Calculated properties

Formula  Case  Functional  Remark  Result
a free-standing (010) film of 6 cation layers cut from monoclinic (P21/c) Hf0.5Zr0.5O2  Hf and Zr in alternate planes, with 2 × (O replaced by 2 F) on each face per 27 Å² cell  r2SCAN+rVV10  not checked against measurements  average bond length in cation layer 1 from the surface with the higher vacuum level 2.084 Å; average bond length in cation layer 2 from the surface with the higher vacuum level 2.134 Å; average bond length in cation layer 3 from the surface with the higher vacuum level 2.132 Å; average bond length in cation layer 4 from the surface with the higher vacuum level 2.131 Å; average bond length in cation layer 5 from the surface with the higher vacuum level 2.131 Å; average bond length in cation layer 6 from the surface with the higher vacuum level 2.113 Å
outward O diffusion at the Al-terminated (110) surface of γ-TiAl  indices of the four-atom cell, the most weakly bound atom of an adsorbed layer of 10.2 O atoms/nm² (7 per cell), with the others left on the surface, from its most stable site up to 2.15 Å deep to that on the surface  RPBE on rescaled rev-vdW-DF2 geometries  not checked against measurements; metastable, as a structure with another adatom moved lies lower; a lower minimum on the inner side makes the barrier from there higher; the saddle leads to a state with another adatom moved  overall activation energy (no ZPE) 0.58 eV